Simulation summary

## kesterite SnZnCu2Se4, germanium at the tin position (GeSn), 1 out of 4
DFT-HSE06 results
remark: doubtful: it includes the strain energy of another functional's geometry
substitutional energy: 0.31 eV